Benchmark for Tl3SiTe3 (P-1)

Density: calculated: r²SCAN+rVV10 7.29 g/cm³; r²SCAN 6.93 g/cm³ | experiment: 7.37 g/cm³ (triclinic, X-ray density from lattice parameters)